Calculated properties

monoclinic Ni3PtSi2Sn2 (Pm) by GGA-PBE -> mean distance d_avg of the 8 nearest atoms from the Sn site 2.782 Å
Sn2I3Br3 (Pm) by PBE+D3(BJ) -> mean distance d_avg of the 8 nearest atoms from the Sn site 3.058 Å